DFT results

formula & space group & system & method & remark & result \\
\hline
Ni/Si-terminated NiSi(111) with adsorbed CH$_3$NCH$_2$CHN(CH$_2$)CH$_3$ & - & - & r2SCAN+rVV10//rev-vdW-DF2 & the same calculation in rev-vdW-DF2 missed its lab check & formation energy referenced to gas-phase CH$_4$, NH$_3$ and H$_2$ 4.00 eV \\
B$_2$CoMo$_2$ & Immm, No. 71 & - & r2SCAN meta-GGA & not checked against measurements & Sharvin conductance per unit area through the (111) plane 0.732 ×10¹⁵ S/m²; direction-averaged specific Sharvin conductance 0.715 ×10¹⁵ S/m² \\
freestanding Hf$_{0.5}$Zr$_{0.5}$O$_2$ membrane with (100) faces and 6 cation layers, derived from the polar oIII polymorph (Pca2_1) & - & polar c axis, alternating Hf/Zr planes, 1 × (O → 2 Cl) per 26 Å² surface cell on each side & r2SCAN+rVV10 & not checked against measurements & effective coordination number (ECoN) of cation layer 1 from the positive polar face 5.4; effective coordination number (ECoN) of cation layer 2 from the positive polar face 6.9; effective coordination number (ECoN) of cation layer 3 from the positive polar face 6.8; effective coordination number (ECoN) of cation layer 4 from the positive polar face 6.8; effective coordination number (ECoN) of cation layer 5 from the positive polar face 6.9; effective coordination number (ECoN) of cation layer 6 from the positive polar face 5.3 \\
amorphous gallium-zinc oxide (1:1 Ga:Zn) & - & O atom (bonded to 1 Ga and 2 Zn; 3.45 Å from the defect) at an O vacancy (charge +2; the missing O was bonded to 1 Ga and 3 Zn; nearest metals Ga at 2.5 Å, Zn at 2.6 Å, Zn at 2.7 Å, Zn at 2.8 Å and Ga at 3.6 Å) & r2SCAN meta-GGA & such values missed their lab check; a learned potential made the glass; includes a lasting rearrangement of the glass; the sign means little, as η is near 1 & electric quadrupole coupling constant C_Q of the O-17 nucleus -3.84 MHz; η (EFG) 0.95 \\
TaO2 & I41/a & - & rev-vdW-DF2 & - & ω$_{max}$ (no LO–TO splitting) 761 1/cm; ZPE 0.064 eV per atom; molar vibrational entropy at 298 K (per mole of formula units) 63.1 J/(mol K) \\
aqueous cleavage of the Ga-N bond of [Ga(OH)3-NH2]⁻ (a cluster model of GaN in an alkali) by water & - & pure-water hydrolysis, 3 explicit water molecules added & B3LYP-D4/C-PCM & this method missed its lab check; the metal has fewer neighbors than in many solids, so may react far more easily than its film; the metal may hold too few waters; ωB97M-V's barriers on metals are below measured ones & increase in Gibbs energy at 25 °C across the pair of points setting the barrier in ωB97M-V 4.6 kJ mol⁻¹ \\
CN(ads) on IrAl(110), mixed Al–Ir termination & - & surface cell area 1.02 nm² & rev-vdW-DF2 & not checked against measurements; at best metastable in rev-vdW-DF2; a forced packing, past saturation & ΔE$_f$ per adsorbate at θ = 12.7 nm⁻² (ref. CH$_4$(g), NH$_3$(g), H$_2$(g)) 3.25 eV \\
perovskite SrTiO3 & - & (111) film clamped to the lattice of SrRuO3, space group C2/c, pseudocubic axes a ≤ b ≤ c & DFT-LDA & not checked against measurements; its symmetry isn't settled & lattice parameter a 3.855 Å; unit cell parameter b 3.857 Å; c 3.857 Å; V/f.u. 57.35 Å3; average cation–anion–cation bond angle between linked octahedra 170.5 deg; maximum absolute deviation of the lattice angles α, β, γ from 90° 0.2 deg \\
amorphous indium-gallium oxide (3:1 In:Ga) & - & In atom (bonded to 6 O; 2.71 Å from the defect) at an O vacancy holding one H (charge -1; as H on metal; the missing O was bonded to 1 In and 2 Ga; nearest metals Ga at 1.7 Å, Ga at 1.9 Å, In at 2.0 Å, In at 3.2 Å and Ga at 3.2 Å) & r2SCAN meta-GGA & such values missed their lab check, which had only other elements; a learned potential made the glass; it may ionize in a larger cell; metals trap two of the electrons, and in HSE06 such forms are almost never as stable as charge +1 & ¹¹⁵In quadrupolar coupling constant C_Q -200 MHz; η (EFG) 0.45 \\
β-N$_4$Si$_3$ & - & H$_\text{i}$-Ge$_\text{Si}$ complex, charge -1, Cs symmetry, local vibrational mode: the 2nd highest of 2, a bend or wag of H across its bond to N & HSE06 at r2SCAN's lattice & may lie within the host's longitudinal optical band & ω$_{harm}$ 1180 1/cm \\
*RhCl(CO)$_2$ + *AlH$_3$ → *AlH$_3$Cl + *Rh(CO)$_2$ on the mixed Al/Rh-terminated RhAl(110) surface & - & - & rev-vdW-DF2 & this method missed its lab check; further bonds break past the saddle & reaction barrier referenced to the separately adsorbed reactants 0.73 eV \\
gaseous Mn(EtCp)2 & - & name: bis(ethylcyclopentadienyl)manganese & PBE0-D3(BJ)//ωB97X-D3(BJ) & not checked against measurements; the double hybrid and the other functionals disagree; a ground state's spin is unsure & adiabatic electron affinity 0.44 eV \\
InGaZnO$_4$ quenched into the amorphous state at 270 K ps⁻¹ & - & O atom (bonded to 1 In, 1 Ga and 2 Zn; 2.83 Å from the defect) at an O vacancy holding two H (charge 0; as two H on metals; the missing O was bonded to 2 In and 2 Zn; nearest metals Zn at 1.8 Å, Zn at 2.0 Å, In at 2.2 Å, Ga at 3.4 Å and Ga at 3.5 Å) & r2SCAN meta-GGA & such values missed their lab check; a learned potential made the glass; includes a lasting rearrangement of the glass & electric quadrupole coupling constant C_Q of the O-17 nucleus 1.14 MHz; η (EFG) 0.26 \\
amorphous HfO$_2$ surface with an OH density of 6.7 nm⁻² & - & inhibitor layer of iodoethane (bound by EtI → C2H5* + I*), 1.19 nm² supercell & optB88-vdW//r2SCAN+rVV10 & r2SCAN+rVV10 missed its lab check on layers' densities and losses; one patch of a glass that a learned potential made & coverage-dependent reaction energy per added molecule (0 to 0.8 molecules per nm²) -1.29 eV; coverage-dependent reaction energy per added molecule (0.8 to 1.7 molecules per nm²) -1.14 eV; coverage-dependent reaction energy per added molecule (1.7 to 2.5 molecules per nm²) -0.13 eV \\
1e⁻ reduction of aqueous [Ir(OH)$_3$(H$_2$O)$_3$]⁺ & - & - & PBE0-D3(BJ)/SMD//B3LYP-D4 with 12 explicit outer waters & the method's mean absolute error on like measurements is 0.19 V & E°_red (vs. SHE) 0.68 V \\
4H-CSi & - & Rh$_\text{Si}$, 4H phase, 1×10²⁰ cm⁻³ defects on Si h sites, charge state +1, without free-carrier scattering, orientationally averaged & r2SCAN + T-matrix and Boltzmann transport & this method missed its lab check on dopants that give free carriers; the defect's scattering is probably a little low & phonon thermal conductivity at room temperature with defect-induced force-constant changes but no mass difference 300 W/(m·K) \\
OH-terminated amorphous SiO$_2$ (4.1 OH nm⁻²) & - & C atom (in a molecule with no bond to the surface; bonded to N and 2 C; C-N 1.36 Å, C-C 1.39 to 1.41 Å) of intact adsorbed benzotriazole, surface coverage 0.69 nm⁻² & PBEsol ΔSCF on r2SCAN+rVV10 geometries & its lab check passed, but had no case like this; one small patch, and a learned potential made the glass; the surface is metastable, as it has a lower form & C 1s XPS binding energy referred to the vacuum level of the surface before adsorption and calibrated to a single measured peak 291.58 eV \\
Si(111), with one H on each top Si atom & - & etch step (*Si)3Si(OH) + HF(g) → (*Si)2SiF(OH) + *SiH (HF breaking the Si-Si back bond), 1.15 nm² cell & r2SCAN+rVV10 & - & zero-point contribution to the activation barrier measured from the adsorbed reactant -0.13 eV; ZPE(TS) − ZPE(separated reactants) -0.05 eV; vibrational zero-point correction to ΔE$_{ads}$ of the unreacted molecule 0.07 eV; ΔZPE_rxn (separated reactants → product) 0.03 eV \\
gas-phase reaction LaCl3(AsH3) → LaCl3 + AsH3 & - & - & a collision-limit estimate on PBE0-D3(BJ) & not checked against measurements & upper limit of log10 k∞ (k∞ in s⁻¹) at 200 °C 10.8; upper limit of log10 k∞ (k∞ in s⁻¹) at 300 °C 11.9; upper limit of log10 k∞ (k∞ in s⁻¹) at 400 °C 12.7 \\
AlN(10$\bar{1}$0) passivated with one NH$_2$ group on every outermost Al and one H atom on every outermost N & - & band of the symmetric N-H stretch of weakly hydrogen-bonded NH2 bonded to Al (6 modes per cell), cell area 0.9 nm² & DFT (PBEsol) & not checked against measurements & surface-normal component of the infrared intensity per cell 0.9 km/mol \\
ZnO, layered hexagonal, buckling suppressed by constraint, Be dopant on 8.33% of cation sites & - & fully relaxed Zn$_{44}$Be$_4$O$_{48}$ supercell, one special quasi-random structure & r2SCAN+rVV10 & not checked against measurements & relative energy with respect to the wurtzite phase 139.7 meV per formula unit \\
acid hydrolysis of the Si–F bond in Si(OH)$_3$-F by aqueous H$_3$O⁺ & - & associative pathway, 3 additional explicit waters, etchant concentration 1 mol/L & r2SCAN-D4/SMD//B3LYP-D4 & this method missed its lab check; probably too high, as the hydronium must stay beside the bond & free energy of the pre-reaction complex with respect to the isolated reactants at 25 °C 23.1 kJ mol⁻¹; activation free energy from the separated reactants to the first transition state (Si–O bond formation) at 25 °C 58.5 kJ mol⁻¹; ΔG(INT) vs. separated reactants (adduct, 25 °C) 56.1 kJ mol⁻¹; ΔG(TS2, Si–F cleavage + 2 H transfers) vs. separated reactants at 25 °C 90.5 kJ mol⁻¹; Gibbs free energy of the product complex relative to the separated reactants at 25 °C 54.1 kJ mol⁻¹ \\
amorphous Ga$_2$O$_3$ & - & Ga atom (bonded to 4 O at 1.84 to 1.87 Å), pristine structure from quench run 3 & r2SCAN with semicore states & such values missed their lab check; a learned potential made the glass; the sign means little, as η is near 1 & C_Q(⁷¹Ga) 10.9 MHz \\
an O vacancy holding two H in amorphous Ga-Zn oxide (Ga:Zn = 1:5) & - & - & DD-PBE0 & a learned potential made the glass; not checked against measurements & σ of ε(+2/0) over sites 0.37 eV; site-to-site variation (standard deviation) of the +2/0 level, after any energetically favourable hop at each charge 0.37 eV \\